DFT results

r²SCAN+rVV10 run on Rb₃Sn₄Br₁₂ (Im3̄) finished: N(E_F) = 0.14 per eV per atom
r2SCAN run on Ca₂Nb₃O₈ (C2/m) finished: formation energy = -3.0 eV atom⁻¹
r2SCAN run on Ni₅Pt₆Sb (Immm), 121Sb Mössbauer parameters finished: Sb isomer shift relative to InSb = 2.14 mm/s, quadrupolar coupling constant at the Sb nucleus = -1.70 mm/s, V_zz at the Sb nucleus = 3.87 ×10²¹ V/m², asymmetry parameter of the electric field gradient at Sb = 0.08
r2SCAN run on TmNiC2 (Amm2) finished: N(E_F) = 0.23 per eV per atom
r2SCAN run on SrGa2Sn (Pnma) finished: shortest Ga–Ga distance = 2.50 Å, minimum Ga–Sn interatomic distance = 2.79 Å, minimum Sr–Ga interatomic distance = 3.29 Å
r2SCAN run on WMo₈ (I4/mmm) finished: average interband dielectric loss factor ε″ over the 800–2500 nm band = 19
r2SCAN run on DyRh₂B₂C (I4/mmm) finished: bulk elastic modulus = 216 GPa
r²SCAN+U run on SrCa₇Mn₆Cr₂O₂₃ (P1) finished: J_s = 0.16 T
r²SCAN+rVV10 run on LiTlThSe₃ (Cmcm) finished: per-atom electron population of the occupied Tl(6s) states = 1.9, centroid of the occupied Tl 6s PDOS (E_VBM = 0) = -4.06 eV, per-atom electron population of the occupied Tl(6p) states = 0.9, per-atom electron population of the occupied Th(6d) states = 2.3, per-atom electron population of the occupied Th(5f) states = 0.6, centroid of the occupied Th 5f PDOS (E_VBM = 0) = -1.06 eV
r²SCAN+rVV10 run on Ba₃In₂Sb₄ (C2/m), 121Sb Mössbauer parameters finished: mean isomer shift δ with respect to InSb = 0.17 mm/s
r²SCAN+rVV10 shifted to the HSE06 gap run on C₁₂H₁₄Cl₄N₂O₂U (P1̄) finished: direct absorption onset at α = 1 μm⁻¹ = 4.66 eV, calculated onset energy in excess of the band gap E_g = 0.39 eV, direct absorption onset at α = 10 μm⁻¹ = 4.73 eV, direct absorption coefficient at 589 nm = 0.00 per μm, ideal PCE at 0.5 μm absorber thickness (direct transitions only) = 0.0 %
r2SCAN run on O3-NaVS₂ (R3̄m) finished: density = 3.17 g cm⁻³